Simulation summary

Compound; Space group; Case; Functional; Remark; Result
ZrMoTe₄; Cm, No. 8; -; v2-sregTM; -; density of states within about 0.2 eV of the Fermi level 0.595 states/eV per atom
Sc₅GaTe₄ (100); I4/m, No. 87; 9.1 Å film; PBEsol; -; work function 3.4 eV
zirconium diiodide; -; 2D sheet; LDA; -; electron affinity 4.0 eV
TiMoAl₂; Imm2, No. 44; -; WC; doubtful: it includes the strain energy of another functional's geometry; formation energy -0.3 eV/atom
Sc₃PdNi₂ (110); P4/mmm, No. 123; 9.0 Å film; r2SCAN; -; work function 3.6 eV
BaZrP₂ (112̄0); R3̄m, No. 166; 7.8 Å film; r2SCAN+SOC; -; ionization energy 3.4 eV
MgLa2Cu3Zn4; P-4m2; neutral Cu-on-Zn antisite (site 3 of 3), 30-atom cell; PBEsol; -; density of states within about 0.4 eV of the Fermi level 0.685 states/eV per atom
V₆PtAl; Pm3̄, No. 200; neutral interstitial C atom, 32-atom cell, from the pure elements; SevenNet-l3i5 (machine-learned potential); -; formation energy 0.7 eV
K₄Li₂AsSb; Amm2, No. 38; -; HSE06; -; volume 33 Å³/atom
BaMgO2; Pnma; (001) surface, 18.0 Å film; rigid-ion Morse (force field); -; surface energy 1.1 J/m2
PtAgBi2; P-3m1; (10-10) surface, 3.8 Å film; PBEsol; doubtful; work function 4.3 eV
Au7Ag2; P-31m; neutral Ag vacancy, 27-atom cell; HSE06; doubtful; density of states within about 0.4 eV of the Fermi level 0.296 states/eV per atom